| Formula | System | Method | Remark | Segregation energy from a substitutional site in bulk CuAl2 (negative if bound) [eV] |
|---|---|---|---|---|
| θ-CuAl2(001)/WC-type TaN(0001) coincidence interface with Al and N terminations respectively, Cl on an Al site | most open Al site, solute density 1/1.08 nm⁻², coincidence cell 3:15, twist 15°, ε(TaN) = 0.1%, -3.7% | r2SCAN | not checked against measurements; an idealized interface, with no sites tried inside the TaN; may depend strongly on the coverage | -1.46 |